PBE+D3(BJ) gives a neutral Cl monovacancy in Zn2NCl in P3m1 (+2% biaxial strain in the (0001) plane of the ordered structure, 36-atom supercell) a mean outward shift of the defect site's first shell of neighbours of -0.418 Å and a largest shift of a host atom of 0.523 Å.

GGA-PBEsol gives neutral Si on the W site (site 1 of 4) in ordered WGe0.75Si1.25 in Pm (24-atom simulation cell) a mean outward shift of the defect site's first shell of neighbours of 0.017 Å and a largest shift of a host atom of 0.214 Å.

r²SCAN predicts that a neutral Mg monovacancy (site 2 of 2) in Mg2CdZnO4 in Cm (32-atom simulation cell) has a mean outward shift of the defect site's first shell of neighbours of 0.412 Å and a largest shift of a host atom of 0.713 Å.

GGA-PBEsol predicts that neutral Ga on the As site (next to 4 Ga) in Ga2AlPAs2 in P3m1 (24-atom simulation cell) has a mean outward shift of the defect site's first shell of neighbours of 0.013 Å and a largest shift of a host atom of 0.057 Å.

GGA-PBEsol gives a neutral Mg monovacancy (site 1 of 3) in Mg2ZnO3 in Pmmm (48-atom simulation cell) a mean outward shift of the defect site's first shell of neighbours of 0.131 Å and a largest shift of a host atom of 0.139 Å.

r²SCAN predicts that a neutral Si monovacancy (site 10 of 11) in Ge3Si11 in Cm (56-atom simulation cell) has a mean outward shift of the defect site's first shell of neighbours of -0.221 Å and a largest shift of a host atom of 0.414 Å.

DFT-LDA gives neutral Nb on the Pt site (5-fold site) in NbPt2Si3 in Pmc2_1 (24-atom simulation cell) a mean outward shift of the defect site's first shell of neighbours of 0.093 Å and a largest shift of a host atom of 0.170 Å.

GGA-PBEsol predicts that a neutral Zn vacancy (4-fold site) in CaZn2AsSb in P3m1 (30-atom cell) has a mean outward shift of the defect site's first shell of neighbours of -0.193 Å and a largest shift of a host atom of 0.298 Å.

DFT-LDA gives a neutral C vacancy in HfTiC2 in R-3m (28-atom cell) a mean outward shift of the defect site's first shell of neighbours of 0.087 Å and a largest shift of a host atom of 0.124 Å.

r²SCAN predicts that a neutral Al monovacancy in Ga2AlAsSb2 in P3m1 (24-atom simulation cell) has a mean outward shift of the defect site's first shell of neighbours of -0.241 Å and a largest shift of a host atom of 0.255 Å.

r²SCAN predicts that a neutral Ta monovacancy in TaSiC2 in P3m1 (36-atom simulation cell) has a mean outward shift of the defect site's first shell of neighbours of 0.148 Å and a largest shift of a host atom of 0.454 Å.

GGA-PBE predicts that a neutral Si monovacancy (next to 3 Hf, 9 Si and 2 Ti) in ordered Hf0.5Ti0.5Si2 in F222 (36-atom simulation cell) has a mean outward shift of the defect site's first shell of neighbours of -0.021 Å and a largest shift of a host atom of 0.058 Å.

DFT-LDA predicts that a neutral Ge monovacancy in HfGeO4 in Cmmm (24-atom simulation cell) has a mean outward shift of the defect site's first shell of neighbours of 0.262 Å and a largest shift of a host atom of 0.606 Å.

r²SCAN predicts that a neutral Si monovacancy (site 2 of 5) in SnSi5C6 in P3m1 (48-atom simulation cell) has a mean outward shift of the defect site's first shell of neighbours of 0.244 Å and a largest shift of a host atom of 0.262 Å.

r²SCAN predicts that neutral Mg on the Pb site in Mg4PbP2As2 in P4/mmm (36-atom simulation cell) has a mean outward shift of the defect site's first shell of neighbours of -0.038 Å and a largest shift of a host atom of 0.179 Å.

GGA-PBEsol predicts that a neutral Sr monovacancy in BaSr2Hf3O9 in P4/mmm (30-atom simulation cell) has a mean outward shift of the defect site's first shell of neighbours of 0.094 Å and a largest shift of a host atom of 0.173 Å.

GGA-PBEsol predicts that a neutral Al-on-Ti antisite in Ti2Al5 in R-3m (28-atom cell) has a mean outward shift of the defect site's first shell of neighbours of -0.008 Å and a largest shift of a host atom of 0.063 Å.

GGA-PBE predicts that a neutral Sn monovacancy in vacancy-ordered double perovskite Rb2SnBr6 (36-atom simulation cell) (remark: doubtful: the cell's symmetry or starting geometry may have kept it from a lower structure) has a mean outward shift of the defect site's first shell of neighbours of -0.057 Å and a largest shift of a host atom of 0.144 Å.

PBE+D3(BJ) predicts that a neutral Zn monovacancy in SnZnSeTe in R3m (28-atom simulation cell) has a mean outward shift of the defect site's first shell of neighbours of -0.538 Å and a largest shift of a host atom of 1.353 Å.

DFT-LDA predicts that a neutral In monovacancy in InGa2AlO6 in R3 (40-atom simulation cell) has a mean outward shift of the defect site's first shell of neighbours of 0.103 Å and a largest shift of a host atom of 0.192 Å.

GGA-PBE gives a neutral Al monovacancy in RuAl2B6 in R-3m (36-atom simulation cell) a mean outward shift of the defect site's first shell of neighbours of 0.018 Å and a largest shift of a host atom of 0.221 Å.

GGA-PBEsol gives neutral Te on the Cu site in stannite-type Cu2ZnGeTe4 (-0.5% biaxial strain in the (001) plane of the ordered structure, 32-atom supercell) a mean outward shift of the defect site's first shell of neighbours of 0.284 Å and a largest shift of a host atom of 1.585 Å.

GGA-PBEsol predicts that neutral Ge on the Si site in ordered Ge1.5Si1.5N4 in R3 (28-atom simulation cell) has a mean outward shift of the defect site's first shell of neighbours of 0.090 Å and a largest shift of a host atom of 0.097 Å.

rVV10 gives a neutral Mo monovacancy (site 1 of 2) in ordered W0.25Mo0.75Te2 in Imm2 (24-atom simulation cell) a mean outward shift of the defect site's first shell of neighbours of -0.053 Å and a largest shift of a host atom of 0.076 Å.